DFT results

formula & system & functional & remark & zero-point vibrational energy (ZPVE) correction to the forward barrier height, with H [eV] & zero-point correction to the forward migration or reaction barrier for ²H [eV] & ZPE(transition state) − ZPE(final state) for hydrogen [eV] & ΔZPE of the reverse barrier with deuterium [eV] & reaction-energy shift from zero-point motion for ¹H [eV] & reaction-energy shift from zero-point motion for ²H [eV] \\
\hline
regular O atom near the interface of Al2O3 on cation-terminated In0.5Ga0.5As(001) & 0.6 Å into the amorphous Al2O3 from interface 1, the upper cation-terminated (001) face of In0.5Ga0.5As against Al2O3, total charge +1, reaction: H in a bond of the channel → H on the interface's O & r2SCAN & one path at one site in one model; the bonds that change differ from those named; only H's modes are counted, with one too many at the saddle; not checked against measurements & -0.001 & -0.001 & -0.108 & -0.076 & 0.107 & 0.075 \\
a Si dangling bond (backed by two Si and one O) near the interface of HfSiO4 on Si(001) & 0.7 Å into the Si from interface 1, the upper (001) face of Si against HfSiO4, total charge 0, reaction: Si-H + H′2 → Si-H′ + HH′ & r2SCAN & one path at one site in one model; the products have a lower arrangement; only H's modes are counted; the same calculation in HSE06 missed its lab check & -0.020 & -0.014 & -0.062 & -0.044 & 0.042 & 0.030 \\
an O vacancy near the interface of Al2O3 on Si(001) & 1.4 Å into the amorphous Al2O3 from interface 1, the upper (001) face of Si against Al2O3, total charge 0, reaction: the O vacancy + H2 → 2 H on its cations & r2SCAN & one path at one site in one model; may include a change elsewhere in the stack; only H's modes are counted; not checked against measurements & 0.014 & 0.010 & -0.068 & -0.048 & 0.083 & 0.058 \\
Ga dangling bond back-bonded to three As atoms near the HfO2/GaAs(110) interface & 1.0 Å into the GaAs from interface 2, the lower (110) face of GaAs against HfO2, total charge 0, reaction: Ga• + NH3 → Ga-NH2 + H & r2SCAN & one path at one site in one model; the released atom ends up bonded, not free; only H's modes are counted; not checked against measurements & -0.200 & -0.142 & -0.066 & -0.047 & -0.134 & -0.095 \\
vacant O site near the boundary between non-crystalline Hf0.5Zr0.5O2 and non-crystalline SiO2 & 2.7 Å into the amorphous Hf0.5Zr0.5O2 from interface 1, total charge +1, reaction: H in the O vacancy → the vacancy + H on a nearby anion & r2SCAN & one path at one site in one model; only H's modes are counted; not checked against measurements & 0.055 & 0.039 & -0.046 & -0.033 & 0.101 & 0.071 \\
threefold-coordinated N with a dangling bond (bonded to two Al and one Ga) near SiO2/Al0.25Ga0.75N interfaces on polar Al0.25Ga0.75N faces & 0.8 Å into the Al0.25Ga0.75N from interface 2, the N face, (000-1), of Al0.25Ga0.75N against SiO2, total charge 0, reaction: N-H + H′2 → N-H′ + HH′ & r2SCAN & one path at one site in one model; only H's modes are counted; not checked against measurements & -0.068 & -0.048 & -0.068 & -0.048 & -0.001 & 0.000 \\
Ge3≡Ge• dangling bond near the SiO2/Ge(001) interface & 0.7 Å into the Ge from interface 1, total charge 0, reaction: Ge• + NH3 → Ge-NH2 + H & r2SCAN & one path at one site in one model; the released atom ends up bonded, not free; the bonds that change differ from those named; the end differs between HSE06 and r2SCAN; only H's modes are counted, with one too many at the saddle; not checked against measurements & -0.251 & -0.177 & -0.115 & -0.082 & -0.135 & -0.096 \\
Ga dangling bond back-bonded to three N atoms near the SiO2/GaN(1-100) interface & 0.7 Å into the GaN from interface 2, total charge 0, reaction: Ga• + HF → Ga-F + H & r2SCAN & one path at one site in one model; an end point may not be fully relaxed; more than one step, with one saddle converged; only H's modes are counted; not checked against measurements & -0.260 & -0.184 & -0.025 & -0.017 & -0.236 & -0.167 \\